## 9R-barium metasilicate, point defect Al_i
r2SCAN, against HSE06's band edges results
deepest defect transition level, from the nearer of the VBM and CBM: 2.32 eV

## LTO La2NiO4
HSE results
theoretical minimum direct band gap: 4.11 eV
crystallographic density Dx: 7.01 g cm⁻³
decomposition energy (negative if stable): 27 meV/atom
experimental value: La2NiO4 (Fmmm): density 7.02 g/cm³ (powder, 298 K, from literature cell parameters, X-ray density)

## orthorhombic Ga4 Sr3(001) slab [Immm]
r²SCAN results
surface energy γ: 0.40 J/m²

## monoclinic Al2 Au5 Cu5 [C2/m]
r²SCAN results
magnetic moment: 0.00 μ_B/atom

## orthorhombic I5 Nd3 Se2 [Pnma]
r2SCAN+rVV10 results
volume: 33.6 A^3/atom

## Mg2HgSe3 [Cmc21]
r2SCAN+rVV10 results
volume: 27.0 A^3/atom

## Ga$_{7}$ScN$_{8}$ [#8], Tc on the Ga site
the study of a defect in HSE06 (with r2SCAN's lattice and size correction) results
HSE06 donor charge transition level below the conduction band minimum: 0.82 eV
HSE06 ionization energy of the deepest defect level, measured from the nearer band edge: 1.59 eV

## monoclinic Al2 Co1 Si2 [C2/m]
r²SCAN results
crystallographic density Dx: 4.03 g cm⁻³
decomposition energy (negative if stable): 75 meV/atom
cohesion energy: 4.46 eV per atom
D(EF): 0.26 per eV per atom